r²SCAN with HSE06 band edges gives B on S's site in NaBS2 [R-3c] (site 18e at 0.88 0 0.25) a transition level above valence band (+2/+1) of 0.57 eV, a transition level below conduction band (+2/+1) of 2.93 eV, a transition level above valence band (0/-1) of 1.89 eV, a transition level below conduction band (0/-1) of 1.60 eV, a transition level above valence band (-1/-2) of 3.34 eV and a transition level below conduction band (-1/-2) of 0.15 eV.